First-principles data

monoclinic HfSn2S5Se [Cm], freestanding sheet, 2-layer-thick film / PBE+D3(BJ) / cleavage energy: 0.35 J/m²